Q: What does PET-OMat-S (machine-learned potential) give for ordered Hf0.5Zr0.5O2 (space group Cmmm)?
A: The K0 is 203 GPa.

Task: estimate the LDA result for B1 BeO.
Answer: K0 271 GPa
Experimentally, BeO (hexagonal, P63mc) has a bulk modulus of 224.4 GPa (from single-crystal elastic constants).

Task: estimate the PET-OMat-S (machine-learned potential) result for SnGe5Pb2 (space group Pmm2).
Answer: K0 42 GPa

Q: What does rev-vdW-DF2 give for SiSb4S7 (space group P-3m1)?
A: The K0 is 39 GPa.

Task: estimate the MACE-MPA-0 (machine-learned potential) result for K5AuO2Se (space group P4/mmm).
Answer: K0 23 GPa

Q: What does HSE06 give for VB4 (space group Immm)?
A: The K0 is 275 GPa.

Task: estimate the PET-OMat-S (machine-learned potential) result for Pd5Pt (space group P-62m).
Answer: K0 175 GPa

Task: estimate the PBEsol result for CoPt5 (space group P4/mmm).
Answer: K0 276 GPa

Task: estimate the PET-MAD-S 1.6+D3(BJ) (machine-learned potential) result for LaFAt2 (space group R3m).
Answer: K0 27 GPa

Q: What does PET-MAD-S 1.6 (machine-learned potential) give for Rb3AlF6 (space group I4/m) (remark: doubtful: the cell is unstable against strain in DFT)?
A: The K0 is 42 GPa.

Task: estimate the PET-OMAD-S (machine-learned potential) result for Nb3Se (space group Pm-3n).
Answer: K0 160 GPa

Task: estimate the PET-OMAD-S (machine-learned potential) result for Y4AlP5 (space group I4/m).
Answer: K0 90 GPa

Q: What does PET-OMat-S (machine-learned potential) give for CsMnBiCl6 (space group P312)?
A: The K0 is 14 GPa.

Task: estimate the LDA result for SrBi2S4 (space group R-3m).
Answer: K0 56 GPa

Q: What does SevenNet-0 (machine-learned potential) give for NiIrSn8 (space group C222)?
A: The K0 is 61 GPa.

Q: What does PBEsol give for KHfS2 (space group R-3m)?
A: The K0 is 65 GPa.

Q: What does HSE06 give for V3Rh2Pt (space group P4/mmm)?
A: The K0 is 270 GPa.

Task: estimate the HSE06 result for La2AlTe (space group R-3m).
Answer: K0 50 GPa

Task: estimate the r²SCAN+rVV10 result for Ca2MnI6 (space group R-3).
Answer: K0 15 GPa

Q: What does MACE-MPA-0 (machine-learned potential) give for Fe4Pt3Mn (space group Pmmm)?
A: The K0 is 171 GPa.

Q: What does PBEsol give for LuGaF6 (space group R-3)?
A: The K0 is 11 GPa.

Q: What does rVV10 give for C8H14O6Te2 (space group P-1)?
A: The K0 is 19 GPa.

Q: What does r2SCAN give for SrZrTeO6 (space group P312)?
A: The K0 is 96 GPa.

Q: What does BEEF-vdW give for RuIn3 (space group P4_2/mnm)?
A: The K0 is 76 GPa.

Task: estimate the rev-vdW-DF2 result for CdSe (space group P63/mmc).
Answer: K0 50 GPa
Experimentally, CdSe (P63mc) has a bulk modulus of 53.2 GPa (ultrasonics).

Q: What does SevenNet-l3i5+D3(BJ) (machine-learned potential) give for Nb3TeBr7 (space group P3m1)?
A: The K0 is 25 GPa.

Q: What does PET-MAD-S 1.6 (machine-learned potential) give for TaSi5C6 (space group P-4m2)?
A: The K0 is 208 GPa.

Task: estimate the HSE06 result for Hf2V2C3N (space group R-3m).
Answer: K0 287 GPa

Task: estimate the PBEsol result for HfZr4In (space group Cmmm).
Answer: K0 104 GPa

Q: What does PBEsol give for FeCoIn (space group I4mm)?
A: The K0 is 144 GPa.

Q: What does SevenNet-l3i5 (machine-learned potential) give for Sn3CuPd2 (space group R-3c)?
A: The K0 is 91 GPa.

Q: What does r2SCAN give for Ta2Ir (space group I4/mmm)?
A: The K0 is 255 GPa.